RPBE gives Zn at the Σ9 (114)[1-10] symmetric tilt grain boundary in fcc Ir (0.8 solute atoms per nm²) (remark: the same calculation in r2SCAN missed its lab check; a lower structure may exist) a min. E_seg, E(most stable segregation site) − E(most stable site in bulk Ir) of -0.47 eV.